First-principles data

Formula & Symmetry & Theory & Mean bond length at the O site for 4-fold coordination [Å] \\
\hline
Ag₂HgGeO₂Te₂ & C2 & PBEsol & 2.322 \\